First-principles data

Formula	Symmetry	Theory	L*	a*	b* coordinate in CIELAB colour space	Chroma C*
HfBeSi	No. 194	DFT-r2SCAN	76	0.00	2	2
LaPtAl3	Pnma	DFT-r2SCAN	77	1	-1	2
MgCu4Bi	No. 216	DFT-r2SCAN	83	-1	3	3
FeNi6Rh	P-6m2	DFT-r2SCAN	87	-1	2	3